With HSE06, we obtain for an O vacancy near the interface of amorphous HfO2 on amorphous InGa3Zn2O8 (6.3 Å into the amorphous InGa3Zn2O8 from interface 1) (remark: one site in one model; shallow levels aren't counted; a nearby site is lower; a lower state of another sort isn't counted; a lower structure may be missing) an equilibrium charge state for EF = E_VBM of a-InGa₃Zn₂O₈ of 2 e and a q at EF = E_CBM of amorphous InGa₃Zn₂O₈ of 0.00 e.